DFT results

| Crystal | Space group | Case | measured | Theory | Remark | Result |
|---|---|---|---|---|---|---|
| BiCd2 | P6/mmm, hexagonal | at the lattice parameters of In2Bi | - | RPBE+SOC | doubtful | average DOS within approximately ±0.2 eV of the Fermi level 0.588 states/eV per atom |
| SrRuO3 | I4/mcm | -0.75% uniaxial strain along [100] | unstrained SrRuO3 (orthorhombic, Pnma): density = 6.484 g/cm³ | PBEsol | - | lattice parameter c 7.927 angstrom; ρ_calc 6.627 g cm⁻³; mean NN distance 2.083 angstrom; shortest O nearest-neighbour distance 1.969 angstrom; longest center-to-vertex distance in the O coordination polyhedron 1.982 angstrom; average lateral strain 0.247 % |
| SrLa3Ni2O8 | Amm2 | - | - | r2SCAN | - | total magnetic moment per atom 0.21 μB/atom |
| InPO4 | P3_121, trigonal | shear strain of +3% between the [1-100] and [11-20] directions | - | r2SCAN+rVV10 | - | electron effective mass 0.48 m_e |